crystal, space group, system, functional, lowest optical phonon at the zone centre (negative if imaginary) [cm⁻¹]
tetragonal B2Co2La, "I4/mmm, no. 139", (001)-plane biaxial strain: -3%, HSE06 hybrid DFT, 125.2